Simulation summary

| compound | space group | functional | hole mass (harmonic mean over directions) [m_e] | shear modulus (Hill average) [GPa] | Young's modulus (Hill average) [GPa] | elastic constant C11 [GPa] | elastic constant C12 [GPa] |
|---|---|---|---|---|---|---|---|
| Ga2AlN3 | P3m1 | GGA-PBEsol | 0.459 | 110.2 | 277.6 | 375.8 | 118.5 |